Computed values

1. Al5CoNi4 (space group P3m1), -2.4% (0001) biaxial strain: r²SCAN magnetic moment 0.2 μB per atom
2. Cl2NiO2Sr2 (space group I4/mmm), magnetic moments reversed on every other (110) plane: HSE (remark: doubtful: the run may have ended in a false, metastable or unconverged electronic or spin state) magnetic moment 0.0 μB per atom
3. Fe4Pd4Pt5 (space group I4/m): r²SCAN magnetic moment 1.3 μB per atom
4. CrAl (space group Fd-3m), -1.5% biaxial strain in the (110) plane: LDA magnetic moment 0.0 μB per atom
5. MoS8Ti2Zr (space group P2/m), uniaxial [100] strain of -0.75%: HSE12 magnetic moment 0.2 μB per atom
6. Co7Ni2Y3 (space group R-3m): r²SCAN magnetic moment 0.8 μB per atom
7. MnFe3Si4 (space group R3): GGA-PBEsol (remark: doubtful: the smearing may have much effect on the result) magnetic moment 0.1 μB per atom
8. Mn3WO6 (space group R-3), -1.5% uniaxial strain along [11-20], other dimensions held: HSE (remark: not the ground state) magnetic moment 1.5 μB per atom
9. As2ErPd (space group P4/nmm): GGA-PBEsol (remark: not the ground state) magnetic moment 0.6 μB per atom
10. CoO2Se2Sr2Zn (space group P3m1): r²SCAN magnetic moment 0.4 μB per atom
11. CoPtTi4 (space group P4/mmm): r²SCAN magnetic moment 0.1 μB per atom
12. MnPbSb2O8 (space group Cmmm): PBEsol+U magnetic moment 0.3 μB per atom
13. Se2SnTe2V (space group P2/m): rVV10 (remark: not the ground state) magnetic moment 0.2 μB per atom
14. CrO6Sn2 (space group P42/mnm), uniaxial [110] strain of -1.6%: v2-sregTM magnetic moment 0.2 μB per atom
15. AgCuIr2Ni12 (space group Cmmm): GGA-PBEsol (remark: doubtful: two programs disagree under PBEsol) magnetic moment 0.4 μB per atom
16. Mn3Ir4Ga (space group Pmmm), -1.6% biaxial strain in the (001) plane: r²SCAN magnetic moment 1.3 μB per atom
17. FeNiPt2 (space group P4/mmm), +0.75% (001) biaxial strain: LDA magnetic moment 1.1 μB per atom
18. Hf2VS6 (space group R-3), at 2 GPa: rMGGAC magnetic moment 0.1 μB per atom
19. Mn2Fe3Al4 (space group P-3m1): LDA magnetic moment 0.6 μB per atom
20. Ru2FeAl (space group Fm-3m), -0.8% biaxial strain in the (110) plane: r²SCAN (remark: not the ground state) magnetic moment 0.8 μB per atom
21. Pb2U (space group Cmmm): GGA-PBEsol magnetic moment 0.9 μB per atom
22. MgMnSe2 (space group P-4m2), +1% biaxial strain in the (001) plane: mTASK magnetic moment 1.2 μB per atom
23. AgFe2S4 (space group Fd-3m): HSE12s (remark: not the ground state) magnetic moment 0.7 μB per atom
24. C4Cr2NbTa (space group Cmmm): r²SCAN magnetic moment 0.6 μB per atom